compound & system & method & remark & result \\
\hline
atomic H adsorbed on Si-terminated NiSi2(111) precovered with 5.2 Cl per nm² & 1.15 nm² cell & RPBE//rev-vdW-DF2 & the same calculation in rev-vdW-DF2 missed its lab check on clean surfaces & reaction energy of formation from gaseous H2 -0.15 eV; change in adsorption energy relative to the clean surface (positive = weaker binding) 0.07 eV \\
an O vacancy near the interface of amorphous Al2O3 on β-Ga2O3(-201) & 3.7 Å into the amorphous Al2O3 from interface 1, at a site bonded to 3 Al, Fermi level at the VBM of β-Ga2O3, against O2 molecules & HSE06 hybrid DFT & one site in one model; a lower structure may be missing; not checked against measurements & formation energy, charge state +2 -1.70 eV \\
an O vacancy near the interface of amorphous SiO2 on monolayer MoS2 & 4.1 Å into the amorphous SiO2 from interface 1, at a site bonded to 2 Si, Fermi level at the VBM of monolayer MoS2, against O2 molecules & HSE06+D3(BJ) & one site in one model; includes a wider rearrangement of the stack; not checked against measurements & formation energy, charge state +2 6.11 eV \\
an O vacancy near the interface of Al2O3 on Si(001) & 6.7 Å into the amorphous Al2O3 from interface 2, the lower (001) face of Si against Al2O3, at a site bonded to 3 Al, Fermi level at the VBM of Si, against O2 molecules & HISS & one site in one model; not checked against measurements & formation energy, charge state +1 5.55 eV; formation energy, charge state 0 6.75 eV \\
single oxygen vacancy near the interface between (100)-oriented orthorhombic HfO2 and the amorphous SiO2 beneath it & 4.4 Å into the amorphous SiO2 from interface 1, at a site bonded to 2 Si, Fermi level at the VBM of orthorhombic HfO2, against O2 molecules & HSE06 hybrid DFT & one site in one model; not converged with the cell's size; not checked against measurements & formation energy, charge state +2 -2.52 eV \\
CCHCHCHCHC adsorbed on the Al/Ru-terminated RuAl(110) surface & - & rev-vdW-DF2 & this method missed its lab check & formation energy relative to CH4(g) and H2(g) 5.82 eV \\
Ni(EtCp) adsorbed on Al-terminated NiAl(100) & - & r2SCAN+rVV10//rev-vdW-DF2 & the same calculation in rev-vdW-DF2 missed its lab check & formation energy with Ni(s), CH4(g) and H2(g) as reference states 5.25 eV \\
RhO on Rh(100) & - & optB88-vdW//rev-vdW-DF2 & the same calculation in rev-vdW-DF2 missed its lab check & formation energy with Rh(s), H2O(g) and H2(g) as reference states 1.09 eV \\
hydrogen interstitial (H_i) in the vicinity of the SiO2–4H-SiC(1-100) interface & 1.8 Å into the amorphous SiO2 from interface 2, bonded to 1 O at charge +1, bonded to 1 C at charge -1, Fermi level at the VBM of 4H-SiC, against H2 molecules & HSE06 hybrid DFT & one site in one model; not converged with the cell's size; its depth differs with its charge; not checked against measurements & formation energy, charge state -1 0.93 eV \\
atomic H adsorbed on Si-terminated CoSi2(111) precovered with 5.4 Co per nm² & 1.12 nm² cell & RPBE//rev-vdW-DF2 & the same calculation in rev-vdW-DF2 missed its lab check on clean surfaces & reaction energy of formation from gaseous H2 -0.14 eV; change in adsorption energy relative to the clean surface (positive = weaker binding) 0.13 eV \\
Co(tmeda)(C2H4)Cl adsorbed on Co(0001) & tmeda: tetramethylethylenediamine & r2SCAN+rVV10//rev-vdW-DF2 & the same calculation in rev-vdW-DF2 missed its lab check; a bond is so stretched that an adsorbate may be little more than its pieces; its magnetic state may differ from rev-vdW-DF2's; some starts fell apart, so it may be short-lived & ΔE_form, energy zero set by solid Co and CH4, NH3, HCl and H2 gases 5.49 eV \\
AlH3F at Al-terminated ZrAl3(110) (D0₂₃ phase) & - & RPBE//rev-vdW-DF2 & the same calculation in rev-vdW-DF2 missed its lab check & formation energy with Al(s), HF(g) and H2(g) as reference states -1.86 eV \\